First-principles data

CsHo$_3$Te$_5$ (Pnma, no. 62) | r2SCAN+rVV10 | D$_{calc}$: 6.34 g/cm^3 | decomposition energy ΔE$_d$ (compound minus competing phases): -5 meV/atom
Na2RaCdAs2 (Pmc21, no. 26) | r2SCAN+rVV10 | magnetization M: 0.0 μB per atom
Cs$_2$TlBiF$_6$ (Fm$\bar{3}$m, no. 225) | DD-RSH-CAM with spin-orbit coupling | calculated minimum direct energy gap less the fundamental gap with the dielectric-dependent range-separated hybrid DD-RSH-CAM: 0.00 eV
RbPbF3 (Pnma) | PBE | magnetization M: 0.0 μB per atom